Computed values

Calculations on B substituting for Ga in In3GaN4 [P-4m2] (1 in 8) with HSE12s yield a calculated max. energy gap near E$_{F}$ of 1.040 eV and a calculated gap between the highest occupied and lowest unoccupied levels of 1.040 eV. With HSE06, we obtain for $\mathrm{Rh_{Si}}^{×}$ in MgRhSi$_{2}$ [Cmcm, No. 63] (32-atom cell) a density of states N(E) averaged over approximately E$_{F}$ ± 0.4 eV of 0.258 states/eV per atom. Calculations on CoIrPt2Si2 [P-4m2] with rSCAN (remark: doubtful: it includes the strain energy of another functional's geometry) yield an enthalpy of mixing ΔH$_{mix}$ from the P4/nmm end members CoPtSi and IrPtSi of -4.204 meV per atom. With LDA, we obtain for the RhPd(10-10) surface [P-3m1, No. 164] (9.4 Å film) an electron work function of 5.33 eV.